Computed values

* K9Ca3Rh4Si4 (P4/mmm): r2SCAN, from the optical spectrum intraband plasma frequency 3.07 eV
* tetragonal In<sub>2</sub>Mg (I4<sub>1</sub>/amd), wavelength: 633, thickness: 10: PBE, from the optical spectrum intraband plasma frequency 7.40 eV
* SrAs (R-3m), wavelength: 633, thickness: 10: r2SCAN+rVV10, from the optical spectrum intraband plasma frequency 1.13 eV
* hexagonal RuZr<sub>6</sub>Te<sub>2</sub> (P-62m): r2SCAN+rVV10, from the optical spectrum intraband plasma frequency 3.55 eV